Simulation summary

O(2×1)/Mo(110) with threefold-hollow adsorption at θ_O = 0.5, surface Mo atom (bonded to O and 10 Mo, and to Cl of the adsorbate; 1.1 Å below the adsorbate-free surface's top heavy atom; one of 2 alike) beside reacted BCl3 (split into BCl2 (on Mo and O) and Cl (on Mo)), adsorbed at an areal density of 0.89/nm² by r2SCAN+rVV10 (remark: other products may be lower) -> molybdenum–oxygen bond length 2.08 Å, smallest bonded Mo–Mo distance 2.56 Å, maximum Mo–Mo bond length 3.24 Å, interatomic distance of the Mo-Cl bond (substrate to adsorbate) 2.66 Å